Calculated properties

| Crystal | Symmetry | Theory | Result |
|---|---|---|---|
| C18H10Cl2N2O | P-1 | r2SCAN+rVV10 | mean Bader atomic volume of carbon 9.9 Å^3; mean Bader atomic volume of hydrogen 6.2 Å^3; mean Bader atomic volume of oxygen 16.5 Å^3; mean Bader atomic volume of nitrogen 21.8 Å^3; mean Bader atomic volume of chlorine 29.4 Å^3 |
| La₄Ir | Cmce, No. 64 | DFT (r2SCAN) | shortest La–Ir bond length 2.87 Å |
| Ag₃OsBr₂F₆ | C2/m, No. 12 | DFT (r2SCAN) | V/N 18.7 Å³ per atom |
| NbFe2Pt3 | P4/mmm | DFT (r2SCAN) | max. atomic-sphere spin moment ms 3.32 Bohr magnetons |
| Y₈SbAs₃Te₄ | R3̄m, No. 166 | r2SCAN+rVV10 | theoretical Eg (with SOC) 0.00 eV |
| Ba2InAl | Imm2 | DFT (r2SCAN) | elastic tensor component C11 65.7 GPa; elastic tensor component C12 7.1 GPa; elastic tensor component C13 17.1 GPa; elastic tensor component C22 54.2 GPa; elastic tensor component C23 23.2 GPa; elastic tensor component C33 36.1 GPa |
| FeSO3 | R-3 | hybrid DFT (HSE06) | largest unsigned sphere-projected magnetic moment among iron sites 3.49 Bohr magnetons |
| C₆H₂CaO₄S | Pbcm, No. 57 | r2SCAN+rVV10 | magnitude of the H quadrupole coupling constant 0.202 MHz; H NQR frequency ν_NQR (highest line) 0.154 MHz; S-site Vzz 15.5 ×10²¹ V/m²; electric field gradient asymmetry η at the sulfur nucleus 0.36; magnitude of the S quadrupole coupling constant 26.0 MHz; S NQR frequency ν_NQR (highest line) 13.3 MHz |